First-principles data

pristine Ru(0001), reaction [C4H10O3P]H* + Hf(NMe2)4 → [C4H10O3P]Hf(NMe2)3* + HNMe2 (Hf(NMe2)4 = tetrakis(dimethylamido)hafnium) at a full inhibitor layer of butylphosphonic acid (bound by BuPO3H2 → PC4H10O3* + ½ H2; 5.7 per nm²), less one molecule per cell,, A = 1.57 nm² per cell | rev-vdW-DF2//r2SCAN+rVV10 (remark: not checked against measurements; a lower path may exist; an inhibitor lifts off the surface, over an unknown barrier; from a constrained structure, not a true saddle; the reference layer relaxed to a lower form) | apparent activation energy relative to the separated reactants: 0.56 eV | ETS − EIS, with the adsorbed state as initial state (IS): 1.11 eV
dissociation of aqueous [Ru(C₅H₇O₂)(H₂O)₄]²⁺ into [Ru(C₅H₇O₂)(OH)(H₂O)₃]⁺ and H⁺, ligand, in any protonation state: acetylacetonate | r2SCAN-D4/SMD//B3LYP-D4 with no outer waters and a literature proton hydration energy (remark: the same calculation in ωB97M-V/SMD missed its lab check; the method's mean absolute error on like measurements is 4.0 log units) | acid dissociation constant (pKa) at 25 °C: 1.0